First-principles data

We ran r2SCAN+U on the (2-1-12) surface of KNiIO6 in P312 (no spin) and found that its specific surface energy is 0.70 J m⁻².